We ran r²SCAN on tetragonal PdRhSn2Sr (I-4m2) and found that its reflectance (450 nm) is 37 %, its reflectance (550 nm) is 39 %, its reflectance (633 nm) is 46 % and its reflectance (650 nm) is 48 %.
We ran r²SCAN on tetragonal C4MoTi4 (I4/m) and found that its reflectance (450 nm) is 45 %, its reflectance (550 nm) is 47 %, its reflectance (633 nm) is 48 % and its reflectance (650 nm) is 49 %.
When orthorhombic CP2Ti4 (Pbam) is calculated with r²SCAN, the reflectance (450 nm) is 39 %, the reflectance (550 nm) is 41 %, the reflectance (633 nm) is 43 % and the reflectance (650 nm) is 44 %.
We ran r²SCAN on Y3Mg3AgGa2 (P-62m) and found that its reflectance (450 nm) is 55 %, its reflectance (550 nm) is 62 %, its reflectance (633 nm) is 57 % and its reflectance (650 nm) is 57 %.
When tetragonal GeIr4La2Sn3 (P-4m2) is calculated with r²SCAN, the reflectance (450 nm) is 45 %, the reflectance (550 nm) is 45 %, the reflectance (633 nm) is 52 % and the reflectance (650 nm) is 53 %.
We ran r²SCAN on orthorhombic BiO5Rh2 (Pnma) and found that its reflectance (450 nm) is 29 %, its reflectance (550 nm) is 29 %, its reflectance (633 nm) is 24 % and its reflectance (650 nm) is 23 %.
When hexagonal CuDySn (P6_3/mmc) is calculated with r²SCAN, the reflectance (450 nm) is 33 %, the reflectance (550 nm) is 46 %, the reflectance (633 nm) is 60 % and the reflectance (650 nm) is 62 %.
When Sc2Ni3Si2 (Pbam) is calculated with r²SCAN, the reflectance (450 nm) is 48 %, the reflectance (550 nm) is 53 %, the reflectance (633 nm) is 56 % and the reflectance (650 nm) is 56 %.
When tetragonal GaMg4Pd (I422) is calculated with r²SCAN, the reflectance (450 nm) is 71 %, the reflectance (550 nm) is 76 %, the reflectance (633 nm) is 77 % and the reflectance (650 nm) is 77 %.
When monoclinic CaS4SrY2 (P2/m) is calculated with r²SCAN, the reflectance (450 nm) is 5 %, the reflectance (550 nm) is 11 %, the reflectance (633 nm) is 53 % and the reflectance (650 nm) is 59 %.